DFT results

compound	system	functional	remark	result
gaseous NbBr2⁻	quintet, anion of: niobium dibromide	ωB97X-D3(BJ)	a ground state's spin is unsure	ZPVE 0.027 eV
gas-phase ion-pair formation e⁻ + MoCp(OMe) → Mo(OMe)⁺ + Cp⁻ + e⁻	-	ωB97M-V//ωB97X-D3(BJ)	not checked against measurements	thermodynamic energy threshold E$_{thr}$ at 0 K 9.53 eV
clean (110) surface of molybdenum	tricarbonyl(cycloheptatriene)molybdenum adsorbed on a full inhibitor layer of bis(dimethylamino)dimethylsilane (bound by SiMe2(NMe2)2 → SiC6H17N2* + ½ H2; 2.0 per nm²), less one molecule per cell,, 1.54 nm² cell	transition-state theory on rev-vdW-DF2//r2SCAN+rVV10	not checked against measurements; the adsorbed molecule has taken so much charge that it has all but reacted; with estimated vibrations	Arrhenius desorption activation energy of the intact molecule at 250 °C 5.35 eV; log10 of the molecular desorption rate constant in s⁻¹ at 150 °C -42.4; log10 of the molecular desorption rate constant in s⁻¹ at 250 °C -30.2; log10 of the molecular desorption rate constant in s⁻¹ at 350 °C -22.0
gas-phase dissociative ionization e⁻ + Ir(acac)(C4H6) → Ir(C4H6)⁺ + acac + 2 e⁻	acac: acetylacetonato, ligand: butadiene	ωB97M-V//ωB97X-D3(BJ)	not checked against measurements	thermodynamic energy threshold E$_{thr}$ at 0 K 11.38 eV
first intermediate in the aqueous cleavage of the Si-Si bond of Si(OSiH3)3-SiH3 (a cluster model of silicon under its native oxide) by water	3 further explicit waters, in pure water, associative path; at this point: adduct	ωB97M-V/SMD//B3LYP-D4	-	WBI of the Si–Si bond to the leaving group 0.86; charge of the central Si in Knizia's intrinsic atomic orbital scheme 1.51 e; q$_{IAO}$(leaving Si) 0.27 e
wurtzite GaN alloyed with Li and Nb at 12.5% and 12.5% of the cation sites, respectively	stress-free, one quasi-random Ga36Li6Nb6N48 cell, uniform polarization reversal through the layered hexagonal structure	LDA	not checked against measurements	activation barrier for ferroelectric switching 200.3 meV per formula unit; energy of the polarization-reversed state with respect to the starting state, for a fixed dopant arrangement -12.1 meV per formula unit; ½ΔP on switching, c-axis component 118.5 μC/cm²
amorphous 2:1:1 indium-gallium-zinc oxide	O atom (bonded to 4 In; 2.63 Å from the defect) at an O vacancy holding one H (charge +1; as H on metal; the missing O was bonded to 3 In and 1 Zn; nearest metals In at 1.9 Å, In at 2.2 Å, In at 2.3 Å, Ga at 3.5 Å and Zn at 3.5 Å)	HSE06 on r2SCAN geometries	such values missed their lab check; a learned potential made the glass; includes a lasting rearrangement of the glass	¹⁷O QCC (C_Q) 4.03 MHz
the reaction Al(iPr-amd)Cl2* → AlCl2* + iPr-amd* on Al-terminated θ-CuAl2(001)	iPr-amd: N,N'-diisopropylacetamidinate	optB88-vdW//rev-vdW-DF2	the same calculation in rev-vdW-DF2 missed its lab check	barrier height from the adsorbed reactant to the transition state 0.85 eV; apparent activation energy relative to the gas-phase reactant -0.52 eV